Calculations on Na7LiO4 [P-43m, No. 215] with DFT (LDA) yield a max. Γ phonon freq. (computed cell) of 398.0 cm⁻¹.